Au$_3$Sr$_2$ (No. 63); DFT-r2SCAN; intraband plasma frequency: 3.95 eV; rms Fermi velocity ⟨v_F²⟩^(1/2): 6.46 ×10⁵ m/s; ρ·λ: 21.8 ×10⁻¹⁶ Ω m²; minimum unscreened plasma frequency: 3.54 eV; maximum Drude plasma frequency: 4.36 eV; resistivity–mean free path product along the best axis: 18.1 ×10⁻¹⁶ Ω m²
GeVF$_5$ (No. 15); r2SCAN+U; magnetisation μ$_{0M}$: 0.24 T
Am$_5$CeN$_6$ (No. 12); DFT-r2SCAN; partial DOS of Ce 5d states at E$_F$ per eV and Ce atom: 0.17; partial DOS of Ce 4f states at E$_F$ per eV and Ce atom: 0.60; partial DOS of Am 6d states at E$_F$ per eV and Am atom: 0.14; partial DOS of Am 5f states at E$_F$ per eV and Am atom: 1.22; partial DOS of N 2p states at E$_F$ per eV and N atom: 0.10
In$_2$Zn$_3$Se$_6$ (No. 156); r2SCAN+rVV10; distance between the nearest zinc and selenium atoms: 2.37 Å; distance between the nearest indium and selenium atoms: 2.59 Å
NbP$_2$NCl$_{12}$ (No. 15); r2SCAN+rVV10; average partial charge on niobium by Bader partitioning: 2.47 e; average partial charge on phosphorus by Bader partitioning: 3.21 e; average partial charge on nitrogen by Bader partitioning: -2.12 e; average partial charge on chlorine by Bader partitioning: -0.56 e
BaBiO2(NO3) (Cm); DFT-r2SCAN; b-axis electron effective mass: 3.5 m_0; m$_e$* at 12° from the ab-plane normal: 5.9 m_0; electron m* at 12° relative to the a axis: 20 m_0
Tl$_2$CuC$_2$O$_6$ (No. 14); DFT-r2SCAN; bulk modulus K: 27 GPa
NaUO2Cl2 (Amm2); r2SCAN+U; total magnetic moment per atom: 0.00 μB/atom
Pd$_2$YP$_2$ (No. 139); DFT-r2SCAN; G: 57.1 GPa; Young's modulus of elasticity: 151 GPa; Poisson's coefficient ν: 0.32; crystal density: 7.34 g cm⁻³; hydrostatic bulk modulus: 142 GPa; universal anisotropy factor A$_U$: 0.32
Ga$_2$Ta$_4$CN (No. 164); DFT-r2SCAN; average partial charge on tantalum by Bader partitioning: 1.21 e; average partial charge on gallium by Bader partitioning: -0.56 e; average partial charge on carbon by Bader partitioning: -1.96 e; average partial charge on nitrogen by Bader partitioning: -1.78 e
TlHg$_2$Br (No. 63); r2SCAN+rVV10; interband contribution to ε$_2$ at 3 eV: 13; interband contribution to ε$_2$ at 5 eV: 6.2
AgPrAs$_2$ (No. 62); DFT-r2SCAN; elastic modulus c$_{44}$: 60.7 GPa; elastic modulus c$_{55}$: 43.4 GPa; elastic modulus c$_{66}$: 43.5 GPa